Compound & Symmetry & Functional & Result \\
\hline
orthorhombic Ga4PtLa & Cmcm & r2SCAN meta-GGA & G-modulus 47.0 GPa; Young's modulus of elasticity 120 GPa; negative ratio of transverse to axial strain 0.28; crystal density 8.76 g cm⁻³; bulk modulus of elasticity 89.7 GPa; elastic anisotropy index Aᵁ 0.32 \\
KNa9Tl3 & C2/m & r2SCAN meta-GGA & nearest-neighbour bond length d(Na–Tl) 3.25 angstrom; NN Na–Na separation 3.38 angstrom; nearest-neighbour bond length d(K–Na) 3.96 angstrom \\
monoclinic Al3Ni7 & C2/m & r2SCAN meta-GGA & heat of formation -0.46 eV atom⁻¹ \\
AgAlSnTe4 & I-4 & r²SCAN+rVV10 & effective mass of holes in the a–b plane 0.48 m₀; hole effective mass along [001] 0.59 m₀ \\
ZrPtIn5 & P4/mmm & r2SCAN meta-GGA & D(E_F) 0.40 per eV per atom \\
cubic Cu2Nb3N & P4132 & r2SCAN meta-GGA & mean atoms-in-molecules (AIM) basin volume for Nb 14.2 Å^3; mean atoms-in-molecules (AIM) basin volume for Cu 14.6 Å^3; mean atoms-in-molecules (AIM) basin volume for N 9.7 Å^3 \\
triclinic Al2GaB28 & P1 & HSE06 hybrid DFT & computed band gap with SOC 0.12 eV \\
Fe3Ir & Pmmn & r2SCAN meta-GGA & heat of formation -0.01 eV atom⁻¹ \\
HfVInC & P63mc & r2SCAN meta-GGA & V quadrupolar coupling magnitude 0.137 MHz; highest pure quadrupole resonance frequency of vanadium 0.029 MHz; V_zz(In) -22.9 ×10²¹ V/m²; quadrupole asymmetry parameter for indium 0.00; In quadrupolar coupling magnitude 427 MHz; highest pure quadrupole resonance frequency of indium 71.2 MHz \\
trigonal PdSb2O6 & P-31m & r2SCAN meta-GGA & O quadrupolar coupling magnitude 7.22 MHz; highest pure quadrupole resonance frequency of oxygen 2.14 MHz \\
tetragonal Ba9Ge4O & I4/m & r2SCAN meta-GGA & effective mass of holes in the a–b plane 1.4 m₀; hole effective mass along [001] 0.84 m₀ \\
monoclinic AmPO4 & P21/c & r²SCAN shifted to the HSE06 gap & refractive index along the b axis at 589 nm 1.84; index of refraction at 589 nm for light polarized 60° from the c-axis 1.86; refractive index n at 24° from [100] (λ = 589 nm) 1.89 \\